## H adatom on Ir(211) already carrying 3.7 O atoms/nm², surface cell area 1.09 nm²
optB88-vdW//rev-vdW-DF2 results
remark: the same calculation in rev-vdW-DF2 missed its lab check on clean surfaces
E_form (ref. H2(g)): -0.40 eV
coverage-induced change in adsorption energy from the clean surface (positive if weaker): 0.32 eV

## N on O's site in amorphous In-Ga oxide (In:Ga = 1:2), at an O site originally bonded to Ga at 1.84 Å, In at 2.11 Å, In at 2.19 Å, Fermi level at the conduction band minimum, against ½N2 and ½O2
HISS results
remark: a learned potential made the glass; not checked against measurements, and a related check on crystals missed; one site in one model
ΔEf (charge -1): 3.34 eV

## SiCl2F surface species on a Mo3Si(110) slab with silicon termination
rev-vdW-DF2 results
remark: this method missed its lab check
formation energy w.r.t. HF(g) + SiH4(g) + HCl(g) + H2(g): -4.09 eV

## nitrogen incorporated in place of oxygen in an amorphous oxide of In, Ga and Zn in the atomic ratio 2:1:3, nearest neighbors of the original O atom: Ga (1.86 Å), Zn (1.99 Å), Zn (2.07 Å), In (2.24 Å), EF = EC, vs. ½N2 and ½O2
hybrid DFT (HSE06) results
remark: a learned potential made the glass; not checked against measurements, and a related check on crystals missed; a single hole may be bound too weakly; one site in one model
ΔEf (charge 0): 4.87 eV

## SiH3SiH2SiH2 adsorbate on the Si termination of TiSi2(111) (C54 structure) with an existing bromine adlayer of 8.8 atoms nm⁻², surface cell area 1.36 nm²
r²SCAN+rVV10//rev-vdW-DF2 results
remark: the same calculation in rev-vdW-DF2 missed its lab check on clean surfaces; the surface itself rearranges; the layer rearranges into a higher form than its reference, and a lower one may exist; the layer has a lower arrangement that the search missed; the search may have missed a lower arrangement of the layer; may include a further rebuilding of the surface; the layer is metastable
E_form using SiH4 gas and H2 gas as references: 0.24 eV
coverage-induced change in adsorption energy from the clean surface (positive if weaker): 1.03 eV

## fluorine incorporated in place of oxygen in an amorphous oxide of In, Ga and Zn in the atomic ratio 3:2:1, nearest neighbors of the original O atom: Ga (1.91 Å), In (2.17 Å), In (2.21 Å), Zn (2.24 Å), EF = EC, vs. ½F2 and ½O2
DFT (r2SCAN) results
remark: a learned potential made the glass; not checked against measurements; one site in one model; in a larger cell the conduction band may take its electrons
ΔEf (charge -1): 1.02 eV

## Ru(0001) with adsorbed Al(CH3)Cl
optB88-vdW//rev-vdW-DF2 results
remark: the same calculation in rev-vdW-DF2 missed its lab check; some starts fell apart, so it may be short-lived
energy of formation from Al(s), CH4(g), HCl(g) and H2(g): -2.51 eV

## Co(CH2CHCH2)(CO) surface species on a CoSi2(111) slab with silicon termination
rev-vdW-DF2 results
remark: this method missed its lab check
energy of formation from Co(s), CH4(g), H2O(g) and H2(g): 3.23 eV

## Ti(cyclo[CCHCHCHCH]) adsorbed on Al-terminated γ-TiAl(110)
RPBE//rev-vdW-DF2 results
remark: the same calculation in rev-vdW-DF2 missed its lab check
formation energy, ΔE_form, using solid Ti, CH4 gas and H2 gas as references: 5.77 eV

## Cl_O in amorphous In-Zn oxide (In:Zn = 5:1), site-averaged, EF at the CBM, relative to ½Cl2 and ½O2
HISS results
remark: a learned potential made the glass; not checked against measurements; some sites trap no further electrons
ΔEf (charge +1): 1.24 eV

## Mo(CO)4 adsorbed on Mo(321)
RPBE//rev-vdW-DF2 results
remark: the same calculation in rev-vdW-DF2 missed its lab check
energy of formation from Mo(s), CH4(g), H2O(g) and H2(g): 5.16 eV

## F on O's site in amorphous In-Zn oxide (In:Zn = 1:1), mean over sites, Fermi level at the conduction band minimum, against ½F2 and ½O2
HISS results
remark: a learned potential made the glass; not checked against measurements; some sites trap no further electrons
ΔEf (charge +1): -1.04 eV